OsHBrCl$_5$ [#8] was studied in HSE06+D3, where its mean distance from Br to its nearest neighbour equals 2.200 Å and its mean distance from Cl to its nearest neighbour equals 2.081 Å.